Simulation summary

crystal; system; functional; remark; result
the gas-phase reaction SnCl3(NEtMe) → SnHCl3 + MeN=CHMe; -; PBE0-D3(BJ); not checked against measurements; "reaction enthalpy at 298 K 87.8 kJ/mol; ΔS of reaction at T = 298 K and p = 1 bar 168 J/(mol K)"
amorphous InGaZnO4 of low density (5.24 g/cm³); "O atom (bonded to 1 In and 2 Ga; 3.10 Å from the defect) at interstitial H (charge -1; as H on metal; nearest metals Ga at 1.6 Å, Zn at 1.8 Å, Ga at 3.0 Å, Zn at 3.2 Å and Ga at 3.3 Å)"; r²SCAN; "not checked against measurements; a learned potential made the glass; usually not the lowest form at this charge; without the cell's charged background, about 0.2 eV higher per unit of positive charge; with the core hole its sign may differ"; "initial-state ΔBE(O 1s) vs. the O mean in the defect-free film 0.15 eV; O 1s binding energy shift in the initial-state approximation, relative to the same atom without the defect 0.13 eV"
SiH4 adsorbed on bare Cu(100); coverage 0.99 per nm², intact; rev-vdW-DF2; at best metastable, as a reacted form is lower in r2SCAN+rVV10; shortest bond from adsorbate Si to surface Cu 2.42 angstrom
bare TiO2 anatase (101); "etch step (*F)(*O)TiF3 → the surface without it + TiF4(g) (TiF4 leaving; once the site has reacted with 4 HF), lateral cell area of 1.16 nm²"; RPBE//r2SCAN+rVV10; not checked against measurements; ΔE_rxn (to separated products) 0.14 eV
gas-phase dissociative ionization e⁻ + n-C5H12 → CH3CHCH2CH2CH3 + H⁺ + 2 e⁻; parent molecule: pentane; CCSD(T)//ωB97X-D3(BJ); -; 0 K thermochemical threshold energy 17.79 eV
SiFI(a) → SiF(a) + I(a) on the Si-terminated (110) face of Mo3Si; -; rev-vdW-DF2; -; "silicon-iodine distance in the activated complex (bond being broken) 2.97 angstrom; magnitude of the imaginary vibrational wavenumber at the saddle point, slab kept rigid 120 1/cm; q_Bader(ads) at the TS -0.37 e; ZPE difference between transition state and initial state -0.01 eV"
ZnO(0001) (wurtzite, hydroxylated, 5.6 bridging OH/nm²); "surface O atom (bonded to H and Zn, and to Zr of the adsorbate; donating an H bond to O; 0.5 Å above the adsorbate-free surface's top heavy atom) beside the adsorbed product of the step O-H* + Zr(NMe2)4 → O-Zr(NMe2)3* + HNMe2, θ = 0.92 nm⁻²"; HSE06 ΔSCF on r2SCAN+rVV10 geometries; "its lab check passed, but had no case like this; the slab has an unscreened polarization field; the slab's own field lowers the top's lines by roughly 0.2 eV against the substrate's; the product may have lower forms"; "BE(O 1s) relative to E_vac of the surface prior to adsorption (single-line experimental calibration) 534.15 eV; ΔE_B(O 1s) relative to the substrate line 1.04 eV"
wurtzite GaN with In on 50% of the cation sites; stress-free, one quasi-random Ga24In24N48 cell, uniform polarization reversal through the layered hexagonal structure; r2SCAN+rVV10; not checked against measurements; "switching barrier E_b 372.0 meV per formula unit; ΔE(reversed − initial), same dopant site occupancy 0.8 meV per formula unit; P_s = ΔP/2 along the c axis 118.9 μC/cm²"